Task: estimate the HSE06 (partly with r2SCAN force constants) + T-matrix and Boltzmann transport result for a Cr atom occupying a Si lattice site (CrSi) in 4H-SiC (polytype 4H, site Si(h), charge state 0, 2 unpaired e⁻, defect conc. 1E20/cm³, avg. over directions) (remark: the same calculation in r2SCAN missed its lab check; leaves out scattering by the defect's spin or reorientation; from a small supercell, whose images affect the defect strongly).
Answer: lattice contribution to thermal conductivity at 300 K including boundary scattering with Lb = 20 nm 26.7 W/(m·K), lattice contribution to thermal conductivity at 300 K including boundary scattering with Lb = 100 nm 60.5 W/(m·K) and lattice contribution to thermal conductivity at 300 K including boundary scattering with Lb = 1000 nm 124 W/(m·K)